Computed values

* millerite (NiS) (R3m): r²SCAN+rVV10 E_form -0.48 eV/atom; vs lab value: formation enthalpy = -82 kJ/mol (millerite, 298.15 K)
* Mo₃Ge₂ (C2/m, no. 12): r2SCAN E_form 0.04 eV/atom
* B₂O₃ (Cc, no. 9): r2SCAN E_form -2.43 eV/atom; vs lab value: B2O3 (phase not stated): formation enthalpy = -1272.8 kJ/mol (298 K, crystalline)
* WMoO₅ (P-1, no. 2): r²SCAN+rVV10 E_form -2.23 eV/atom
* Ga2MoO6 (C2): r2SCAN E_form -2.04 eV/atom
* Nb₃V₂Ge (P4₂/mmc, no. 131): r2SCAN E_form -0.19 eV/atom
* GaTi₃O₆ (P1, no. 1): r²SCAN+U E_form -2.92 eV/atom
* Fe₄AlGeO₈ (P2₁3, no. 198): r2SCAN E_form -1.86 eV/atom
* AcMnN₂ (C2, no. 5): r2SCAN E_form -1.06 eV/atom
* MoAl (P4/nmm, no. 129), no spin: r2SCAN E_form -0.25 eV/atom
* Rb₃Rh₄F₁₆ (P-4m2, no. 115): r2SCAN E_form -2.13 eV/atom
* ScGa₂N₃ (Cmc2₁, no. 36): r2SCAN E_form -1.03 eV/atom
* TbInZrS₅ (C2/m, no. 12): r²SCAN+rVV10 E_form -1.64 eV/atom
* ZnGa₂SiS₆ (C2, no. 5): r²SCAN+rVV10 E_form -0.84 eV/atom
* Bi2PtO6 (P21/c): r²SCAN+rVV10 E_form -0.97 eV/atom
* CrRh₃O₆ (Pbca, no. 61): r²SCAN+U E_form -1.33 eV/atom
* PdIn₂GeTe₅ (P3m1, no. 156): r²SCAN+rVV10 E_form -0.26 eV/atom
* CuAu₂GeP₂ (R-3m, no. 166): r²SCAN+rVV10 E_form 0.05 eV/atom
* Sn(OH)Br (R3m, no. 160): r²SCAN+rVV10 E_form -0.94 eV/atom
* Zr₂CrMn₂Pd₁₃ (P-62m, no. 189): r2SCAN E_form -0.47 eV/atom
* Ni3GaAs3 (P3m1): r²SCAN+rVV10 E_form -0.22 eV/atom
* ZrTiF6 (Fm-3m): r²SCAN+U E_form -3.77 eV/atom
* VO(AsO₄) (P4/n, no. 85): r²SCAN+rVV10 E_form -1.91 eV/atom
* Ba₃Mo₂O₉ (R-3c, no. 167): r²SCAN+rVV10 E_form -2.85 eV/atom